DFT results

With rev-vdW-DF2, we obtain for the band of the Hf-O stretch of O bonded to Hf and Si (mixed with the Hf-O stretch of OH bonded to Hf; one mode per cell) at the reacting site after the step Hf-O-H* + SiH(NMe2)3 → Hf-O-SiH(NMe2)2* + HNMe2 (earlier: HfCl4 binds at O-H and loses Cl as HCl, then H2O replaces the grafted group's Cl with OH, releasing HCl (three times)) on hydroxylated (101) face of α-cristobalite SiO2 with 4.9 OH nm⁻² present as single silanols (simulation cell of 1.6 nm²) (remark: the product may have lower forms) an average length of the stretching bonds of 2.072 Å.
Calculations on the band of the C-O stretch of CO bonded to W (the higher in wavenumber of 2 such; one mode per cell) at the reacting site after the step W(CO)6 → W(CO)5* + CO* on pristine Ru(0001) (simulation cell of 1.0 nm²) with r2SCAN+rVV10 (remark: the product may have lower forms) yield an average length of the stretching bonds of 1.144 Å and a longitudinal Cartesian force constant between the bonded atoms of 104.5 eV/Å².
Calculations on the band of the Si-N stretch of NH2 bonded to Hf and Si (4 modes per cell) at the reacting site after the step N-HfCl3* + NH3 → N-HfCl2(NH2)* + HCl (earlier: HfCl4 binds at N-H and loses Cl as HCl) on NH2/NH-terminated β-Si3N4(0001) (6.0 NH2 nm⁻², 6.0 NH nm⁻²) (simulation cell of 1.5 nm²) with DFT-PBEsol (remark: the product may have lower forms) yield an average length of the stretching bonds of 1.764 Å.
With DFT-PBEsol, we obtain for the band of the antisymmetric Si-Cl stretch of Cl bonded to Si (3 modes per cell) at the reacting site before the step O-Si(SiCl3)Cl2* + H2O → O-Si(SiCl3)Cl(OH)* + HCl (earlier: Si2Cl6 binds at O-H and loses Cl as HCl; SiCl3 = trichlorosilyl) on amorphous InGaZnO4 surface carrying 6.9 × 10¹⁴ OH/cm² (simulation cell of 1.2 nm²) (remark: one small patch, and a learned potential made the glass) an average length of the stretching bonds of 2.053 Å.